Calculated properties

PET-MAD-S 1.6 (machine-learned potential) gives tetragonal Ti5C2N3 (space group I4/mmm, #139) (-0.5% (110) biaxial strain) an elastic strain energy of 0.957 meV atom⁻¹ and a mean biaxial stress (tension positive) of -3.133 GPa.
SCAN gives tetragonal Ir2Pd (space group I4/mmm, #139) a density of states N(E) averaged over approximately EF ± 0.2 eV of 1.091 states/eV per atom.
GGA-PBE gives orthorhombic Hf3MoN2 (space group Amm2, #38) an atomic volume of 14.6 Å^3/atom.
HSE06@PBE predicts that tetragonal diindium pentatelluride (In2Te5) (space group I4/m, #87) has a theoretical direct gap Eg,dir of 1.652 eV.